Crystal  System  Functional  Shortest bond from adsorbate Cu to surface Al [Å]  Shortest bond from adsorbate Cu to surface Cu [Å]  Shortest bond from adsorbate O to surface Al [Å]  Shortest bond from adsorbate N to surface Al [Å]  Shortest bond from adsorbate C to surface Cu [Å]  Shortest bond from adsorbate C to surface Al [Å]
Cu(CH3N(CH3)CH2C(CH3)O)(dmap) adsorbed on Al/Cu-terminated η2-CuAl(001) (axes b < c < a)  dmap: 1-dimethylamino-2-propoxide  rev-vdW-DF2  2.42  2.59  1.79  2.20  2.17  2.52